Calculated properties

v2-sregTM predicts that V2CrMn (P4/mmm) has a density of electronic states g(E) within roughly 0.4 eV on either side of the Fermi level of 0.645 states/eV per atom.
TM predicts that C2 Hf8 N3 (C2/m) has a density of electronic states g(E) within roughly 0.4 eV on either side of the Fermi level of 0.430 states/eV per atom.
HSE06 predicts that a neutral Rh-on-La antisite in LaRhGa (P4/nmm) (24-atom cell) has a density of electronic states g(E) within roughly 0.4 eV on either side of the Fermi level of 0.506 states/eV per atom.
LDA gives neutral Te_i in As2 Te5 (C2/m) (35 atoms/cell) a density of electronic states g(E) within roughly 0.4 eV on either side of the Fermi level of 0.323 states/eV per atom.
r2SCAN predicts that TiCuAl (P-6m2) has a density of electronic states g(E) within roughly 0.4 eV on either side of the Fermi level of 0.711 states/eV per atom.
PBEsol predicts that neutral V_Mg (next to 6 Al, 1 Ba and 7 Mg) in Al5 Ba1 Mg7 (Cm) (26 atoms/cell) has a density of electronic states g(E) within roughly 0.4 eV on either side of the Fermi level of 0.432 states/eV per atom.
optB88-vdW gives Bi_Hf (next to 6 Se) in Hf2 Se4 Sn1 Te2 (P3m1) (sublattice concentration 1/8) a density of electronic states g(E) within roughly 0.4 eV on either side of the Fermi level of 0.294 states/eV per atom.
HSE06 gives a neutral Ca-on-Ir antisite in Ca3Ir2B (C2/c) (24-atom cell) a density of electronic states g(E) within roughly 0.4 eV on either side of the Fermi level of 0.399 states/eV per atom.
HSE06 gives neutral Ag_i in Ag14 Ga1 Sn1 (Amm2) (32 atoms/cell) a density of electronic states g(E) within roughly 0.4 eV on either side of the Fermi level of 0.212 states/eV per atom.
PBEsol+SOC predicts that Co5Ga (C2/m) has a density of electronic states g(E) within roughly 0.4 eV on either side of the Fermi level of 1.212 states/eV per atom, a largest atomic spin magnetic moment of 1.527 Bohr magnetons and a maximum absolute m_orb over all atomic sites of 0.076 Bohr magnetons.
rVV10 gives Bi_S (site 3 of 4) in Hf1 S8 Ta1 Zr2 (C2/m) (sublattice concentration 1/16) a density of electronic states g(E) within roughly 0.4 eV on either side of the Fermi level of 0.407 states/eV per atom.
HSE06 predicts that neutral V_N in Au1 N2 Sb1 Ti4 (P-6m2) (32 atoms/cell) has a density of electronic states g(E) within roughly 0.4 eV on either side of the Fermi level of 0.513 states/eV per atom.
HSE06 gives Cd substituting for Mg (next to 1 Mg, 9 Ni, 3 Rh and 3 Y) in Mg3YRhNi7 (Cm) (1 in 9) a density of electronic states g(E) within roughly 0.4 eV on either side of the Fermi level of 0.637 states/eV per atom.
r2SCAN gives O_C in C1 V2 (P-3m1) (sublattice concentration 1/9) a density of electronic states g(E) within roughly 0.4 eV on either side of the Fermi level of 0.525 states/eV per atom.
MS-PBEl gives Ag1 Cu1 Pt3 Ti1 (Pm) a density of electronic states g(E) within roughly 0.4 eV on either side of the Fermi level of 0.418 states/eV per atom.
PBEsol predicts that Ga_Si (next to 3 Mo, 5 Si and 2 W) in ordered W0.75Mo0.25Ge0.5Si1.5 (C2/m) (sublattice concentration 1/18) has a density of electronic states g(E) within roughly 0.4 eV on either side of the Fermi level of 0.196 states/eV per atom.
r2SCAN gives Ti4Pd (I4/mmm) a density of electronic states g(E) within roughly 0.4 eV on either side of the Fermi level of 1.209 states/eV per atom.
r2SCAN+D3(BJ) gives Ga_Ti (6-fold site) in epsilon-titanium monoxide (sublattice concentration 1/18) a density of electronic states g(E) within roughly 0.4 eV on either side of the Fermi level of 0.151 states/eV per atom.
WC gives Ca1 Ge2 Rh1 (C2/m) a density of electronic states g(E) within roughly 0.4 eV on either side of the Fermi level of 0.500 states/eV per atom.
MS1 gives Bi2Te3-type indium(III) telluride a density of electronic states g(E) within roughly 0.4 eV on either side of the Fermi level of 0.339 states/eV per atom.
PBEsol+SOC predicts that ordered CsUHf0.5Ti0.5Te5 (P2/m) has a density of electronic states g(E) within roughly 0.4 eV on either side of the Fermi level of 0.857 states/eV per atom, a largest atomic spin magnetic moment of 1.388 Bohr magnetons, a maximum absolute m_orb over all atomic sites of 1.965 Bohr magnetons and a mixing energy relative to CsUTiTe5 and CsUHfTe5 in the Pmma structure of 0.564 meV/atom.
EV93 predicts that HfAu6In (C2/m) has a density of electronic states g(E) within roughly 0.4 eV on either side of the Fermi level of 0.256 states/eV per atom.
optB88-vdW predicts that EuGe2-type barium disilicide has a density of electronic states g(E) within roughly 0.4 eV on either side of the Fermi level of 0.229 states/eV per atom.
HSE06 predicts that Ga_Si (3-fold site) in Ce1 Co1 Si2 (Cmcm) (sublattice concentration 1/16) has a density of electronic states g(E) within roughly 0.4 eV on either side of the Fermi level of 0.556 states/eV per atom.
r2SCAN+SOC predicts that Bi_Sb (3-fold site) in Ba1 Sb3 (C2/m) (sublattice concentration 1/24) has a density of electronic states g(E) within roughly 0.4 eV on either side of the Fermi level of 0.169 states/eV per atom.
PBEsol gives In3GaP4 (Pm-3m) a density of electronic states g(E) within roughly 0.4 eV on either side of the Fermi level of 0.456 states/eV per atom.
LDA predicts that Ge substituting for Si (4-fold site) in Ca2Ni4AlSi3 (C222) (1 in 9) has a density of electronic states g(E) within roughly 0.4 eV on either side of the Fermi level of 0.623 states/eV per atom.
HSE06 gives Pd substituting for Cu in Co3Cu (P-6m2) (25% Pd) (remark: doubtful: the cell isn't fully relaxed) a density of electronic states g(E) within roughly 0.4 eV on either side of the Fermi level of 0.352 states/eV per atom, a near-EF spin polarization of -34.73 %, a total magnetization of the cell of 23.6 Bohr magnetons and a largest atomic spin magnetic moment of 2.207 Bohr magnetons.
HSE06 gives CaYSeS (R3m) a density of electronic states g(E) within roughly 0.4 eV on either side of the Fermi level of 0.305 states/eV per atom.
TM predicts that Ag_Ni in Cu5 Ni2 Pt1 (Pbam) (sublattice concentration 1/8) has a density of electronic states g(E) within roughly 0.4 eV on either side of the Fermi level of 0.753 states/eV per atom.
SOGGA predicts that Sn_Zr (17-fold site) in Ga3 O1 Zr5 (P63/mcm) (sublattice concentration 1/20) has a density of electronic states g(E) within roughly 0.4 eV on either side of the Fermi level of 0.603 states/eV per atom.
r2SCAN gives L12 Ni3Fe a density of electronic states g(E) within roughly 0.4 eV on either side of the Fermi level of 0.619 states/eV per atom, a near-EF spin polarization of -59.90 % and a largest atomic spin magnetic moment of 3.136 Bohr magnetons. In the lab, Ni3Fe (Pm-3m) shows an ordered moment of 3.1 μB (single crystal, for Fe, 300 K, atomically ordered, neutron scattering).